DFT results

| crystal | functional | remark | energy barrier for migration along [1-10] of the pair formed by Ag on a Mo site and a Mo vacancy [eV] | energy barrier for migration along [11-1] of the pair formed by Ag on a Mo site and a Mo vacancy [eV] |
|---|---|---|---|---|
| Ag diffusion along the Σ3(112)[1-10] symmetric tilt GB in bcc Mo | RPBE | the same calculation in r2SCAN missed its lab check | 1.45 | 1.30 |